Ca atom adsorbed on divacancy-defective free-standing graphene | r2SCAN+rVV10 (remark: this method missed its lab check) | binding energy (at its deepest site, against the free atom, positive if bound) 3.34 eV | energy relative to the free atom (at the transition state for passing through) -0.22 eV | energy relative to bulk Ca (at its deepest site) -1.11 eV | energy relative to bulk Ca (at the transition state for passing through) 2.01 eV | energy relative to an adatom on the pristine sheet (at its deepest site) -2.15 eV | energy relative to an adatom on the pristine sheet (at the transition state for passing through) 0.97 eV
W single atom + V_S(top) in free-standing 1T-PtS$_2$ monolayer | HSE06+rVV10 on r2SCAN+rVV10 geometries (remark: the same calculation in r2SCAN+rVV10 missed its lab check; a lower state that displaces an atom of the sheet isn't counted) | binding energy (at its deepest site, against the free atom, positive if bound) 5.80 eV
Al in Fm-3m, Ti-Ti pair (Ti on Al's site), 108-site supercell, 3.85 Å apart, on lattice sites 3.99 Å apart, sharing 4 host neighbours | r2SCAN (remark: this method missed its lab check on indium's pairs in Cu and Ag) | binding energy (positive if they attract) 0.149 eV
Mo atom adsorbed on divacancy-defective free-standing graphene | r2SCAN+rVV10 (remark: this method missed its lab check) | binding energy (at its deepest site, against the free atom, positive if bound) 6.78 eV | energy relative to the free atom (at the transition state for passing through) -5.03 eV | energy relative to bulk Mo (at its deepest site) -0.79 eV | energy relative to bulk Mo (at the transition state for passing through) 0.96 eV | energy relative to an adatom on the pristine sheet (at its deepest site) -6.48 eV | energy relative to an adatom on the pristine sheet (at the transition state for passing through) -4.73 eV
one Ag atom on free-standing monolayer 1T-HfSe2 with two Se vacancies, one in each face and as close as they can be | HSE06+rVV10 on r2SCAN+rVV10 geometries (remark: the same calculation in r2SCAN+rVV10 missed its lab check; the empty opening is metastable) | binding energy (at its deepest site, against the free atom, positive if bound) 3.05 eV | energy relative to the free atom (at the transition state for passing through) -1.98 eV | energy relative to an adatom on the pristine sheet (at its deepest site) -1.63 eV | energy relative to an adatom on the pristine sheet (at the transition state for passing through) -0.56 eV
copper in Fm$\bar{3}$m, no. 225, substitutional-interstitial Mo-H pair (Mo on the Cu site), 108 atoms in the defect-free supercell | PBEsol on rescaled r2SCAN geometries (remark: not checked against measurements) | binding energy (of the most stable configuration found, positive if they attract) 0.198 eV
nickel monosilicide in Pnma, no. 62, pair of substitutional platinum atoms on the Ni sublattice, MnP-type structure, 96-site supercell, pair separation 3.88 Å, lattice-site separation 3.85 Å, 2 shared host neighbors | r2SCAN (remark: not checked against measurements) | binding energy (positive if they attract) -0.017 eV
iridium in Fm$\bar{3}$m, no. 225, pair of N atoms occupying interstitial sites, 108-site cell, d(N–N) = 2.71 Å, 1 host neighbor in common, CN(N–Ir) = 4 for each | RPBE on rescaled r2SCAN geometries (remark: not checked against measurements; the interaction reaches far, so further shells and periodic images may matter) | binding energy (positive if they attract) -0.140 eV
one Pd adatom on Stone-Wales-defective free-standing graphene | rev-vdW-DF2 on r2SCAN+rVV10 geometries (remark: the same calculation in r2SCAN+rVV10 missed its lab check) | binding energy (at its deepest site, against the free atom, positive if bound) 1.74 eV | energy relative to an adatom on the pristine sheet (at its deepest site) -0.43 eV
one W atom on a free-standing graphene monolayer with a divacancy and 4 substitutional O at its rim | r2SCAN+rVV10 (remark: this method missed its lab check; a lower state that displaces an atom of the sheet isn't counted) | binding energy (at its deepest site, against the free atom, positive if bound) 3.77 eV | energy relative to bulk W (at its deepest site) 4.59 eV | energy relative to an adatom on the pristine sheet (at its deepest site) -3.18 eV
lone silver adatom on suspended monolayer graphene with a single C vacancy whose 3 bordering atoms are all nitrogen substitutionals | rev-vdW-DF2 on r2SCAN+rVV10 geometries (remark: the same calculation in r2SCAN+rVV10 missed its lab check) | binding energy (at its deepest site, against the free atom, positive if bound) 1.96 eV | energy relative to the free atom (at the transition state for passing through) 2.31 eV | energy relative to an adatom on the pristine sheet (at its deepest site) -1.80 eV | energy relative to an adatom on the pristine sheet (at the transition state for passing through) 2.47 eV
single Cu atom on freestanding monolayer 1H-TaS$_2$ with a V_Ta defect | rev-vdW-DF2 (remark: the same calculation in r2SCAN+rVV10 missed its lab check) | binding energy (at its deepest site, against the free atom, positive if bound) 5.06 eV | energy relative to the free atom (at the transition state for passing through) -4.33 eV | energy relative to bulk Cu (at its deepest site) -1.46 eV | energy relative to bulk Cu (at the transition state for passing through) -0.73 eV | energy relative to an adatom on the pristine sheet (at its deepest site) -2.00 eV | energy relative to an adatom on the pristine sheet (at the transition state for passing through) -1.27 eV